gaseous CrO2(OEt)2⁺, doublet, cation of: diethoxodioxochromium by ωB97X-D3(BJ) (remark: the ion is at best metastable) => shortest Cr-O distance (center to ligand) 1.537 Å, longest Cr-O distance (center to ligand) 1.916 Å, smallest O-Cr-O angle 105 degrees, largest O-Cr-O angle 115 degrees